Simulation summary

a-InGaZnO4 obtained at a quenching rate of 270 K ps⁻¹, O atom (neighbours Ga at 1.94 Å (which has 3 O), In at 2.11 Å (5 O), In at 2.20 Å (5 O), In at 2.28 Å (6 O); 3.57 Å from the defect) at an O vacancy holding one H (charge 0; as H on metal; the missing O was bonded to 2 In and 1 Ga; nearest metals Ga at 1.9 Å, In at 2.3 Å, Zn at 2.7 Å, In at 2.7 Å and In at 3.6 Å)
functional: HSE06 on r2SCAN geometries
remark: not checked against measurements; a learned potential made the glass; it may ionize in a larger cell; this form is never the stable one in HSE06
A_iso(¹⁷O): -81.6 MHz
¹⁷O hyperfine tensor eigenvalue closest to zero: -72.5 MHz
¹⁷O hyperfine coupling A_yy (intermediate-magnitude principal value): -72.9 MHz
principal ¹⁷O HFCC (largest in magnitude): -99.3 MHz